{"compound": "Pb8STe7", "space_group": "P-1", "system": "neutral Va_{Te} (site 4 of 4), vs. pure elements, 32 atoms/cell", "method": "r2SCAN", "defect formation enthalpy ΔHf [eV]": 2.33}
{"compound": "HfTiMoNi", "space_group": "P4mm", "system": "neutral Va_{Ni}, vs. pure elements, 32 atoms/cell", "method": "PET-OMat-S (machine-learned potential)", "defect formation enthalpy ΔHf [eV]": 1.93}
{"compound": "Sb6STe8", "space_group": "Cm", "system": "neutral Va_{Te} (site 5 of 5), vs. pure elements, 30 atoms/cell", "method": "HSE06+D3(BJ)", "remark": "doubtful: it includes the strain energy of another functional's geometry", "defect formation enthalpy ΔHf [eV]": 1.86}
{"compound": "PdPtSb2", "space_group": "P-3m1", "system": "neutral Pd-on-Sb antisite, 36-atom cell, from the pure elements", "method": "r2SCAN", "remark": "doubtful", "defect formation enthalpy ΔHf [eV]": 0.83}
{"compound": "MgZnO2", "space_group": "I-42d", "system": "neutral Va_{Mg}, (001) biaxial strain ε = +0.75%, 32-atom cell, relative to the pure elements", "method": "WC", "remark": "doubtful: it includes the strain energy of another functional's geometry", "defect formation enthalpy ΔHf [eV]": 8.45}
{"compound": "ScRhGaAl4", "space_group": "P4/mmm", "system": "neutral Al vacancy, 28-atom cell, from the pure elements", "method": "HSE06", "remark": "doubtful: it includes the strain energy of another functional's geometry", "defect formation enthalpy ΔHf [eV]": 1.96}
{"compound": "Mg2PdGa8", "space_group": "P4/mmm", "system": "neutral Va_{Ga} (site 2 of 3), vs. pure elements, 33 atoms/cell", "method": "HSE06", "remark": "doubtful: it includes the strain energy of another functional's geometry", "defect formation enthalpy ΔHf [eV]": 0.56}
{"compound": "YbHg", "space_group": "Pm-3m", "system": "neutral Va_{Yb}, Yb-rich environment, 32 atoms per supercell", "method": "optPBE-vdW", "remark": "doubtful: it includes the strain energy of another functional's geometry", "defect formation enthalpy ΔHf [eV]": 1.96}